{"formula": "Ag2MnGeTe4", "sg": "I-42m", "xc": "DFT-r2SCAN", "net magnetic moment [μB/atom]": 0.00}
{"formula": "AlGeTe3", "sg": "P-31m, No. 162", "xc": "DFT-r2SCAN", "net magnetic moment [μB/atom]": 0.00}
{"formula": "Rb2Tl2V2O7", "sg": "P-3m1, No. 164", "xc": "r2SCAN+U", "net magnetic moment [μB/atom]": 0.00}
{"formula": "Ba3HgTl", "sg": "Cmcm", "xc": "r2SCAN+rVV10", "net magnetic moment [μB/atom]": 0.00}